Compound, Symmetry, Case, Theory, Remark, Result
the reaction HCOOH* → CHOH* + O* on Ru(0001) precovered with 1.3 PhEt per nm², -, "1.59 nm² cell, PhEt: ethylbenzene", rev-vdW-DF2, -, "O-C bond length in the transition state (breaking bond) 1.80 angstrom; transition-state imaginary-mode wavenumber with immobile slab atoms, sign dropped 286 1/cm; Bader charge on the adsorbate in the transition state (net) -0.72 e; ZPE correction to Ea,fwd -0.02 eV"
the gas-phase protolysis WCl6 + HI → WCl5I + HCl, -, -, transition-state theory with Eckart tunneling on ωB97M-V//ωB97X-D3(BJ), this method missed its lab check on rates, high-pressure-limit log₁₀(reaction efficiency per collision) at 100 °C -20.5; high-pressure-limit log₁₀(reaction efficiency per collision) at 200 °C -16.7; high-pressure-limit log₁₀(reaction efficiency per collision) at 300 °C -14.2; high-pressure-limit log₁₀(reaction efficiency per collision) at 400 °C -12.5
a-InGaZnO4 at a low density of 5.53 g/cm³, -, "O atom (bonded to 2 In and 1 Zn; 3.48 Å from the defect) at interstitial H (charge -1; as a hydroxyl; nearest metals Zn at 2.4 Å, In at 2.5 Å, In at 2.5 Å, In at 2.6 Å and Ga at 2.9 Å)", r²SCAN, "not checked against measurements; a learned potential made the glass; it may ionize in a larger cell; metals trap two of the electrons, and in HSE06 such forms are almost never as stable as charge +1; without the cell's charged background, about 0.2 eV higher per unit of positive charge; with the core hole its sign may differ", O 1s BE shift (initial state only) vs. mean O BE of the defect-free film -0.21 eV; initial-state O 1s core-level binding energy shift relative to the same atom in the defect-free structure -0.04 eV
C40 VSi2, "P6222, no. 180", -, RPBE, not checked against measurements, "ballistic-limit conductance per cross-sectional area, current crossing the (0001) plane 0.415 ×10¹⁵ S/m²; ballistic-limit conductance per cross-sectional area, current crossing the (10-10) plane 0.409 ×10¹⁵ S/m²; ballistic-limit conductance per cross-sectional area, current crossing the (11-20) plane 0.416 ×10¹⁵ S/m²; ballistic-limit conductance per cross-sectional area, current crossing the (10-11) plane 0.442 ×10¹⁵ S/m²; average Sharvin conductance per unit area over all plane orientations 0.434 ×10¹⁵ S/m²"